Calculated properties

r²SCAN molecular dynamics predicts that the recoil ejection of Si from the surface of rearranged form of bare β-Si3N4(0001) (kick along the outward normal to the Si atom, which has 3 Si-N bonds to the surface and lies 0.66 Å below the highest atom, 1.50 nm² cell at 0 K, one trajectory after a recoil of 17.81 eV, the departing fragment being the kicked atoms with any ligands that hung on them, less any that have broken away) has a greatest force pulling the departing fragment back of 5.72 eV/Å and a rise of the departing fragment at the greatest force of 4.02 Å.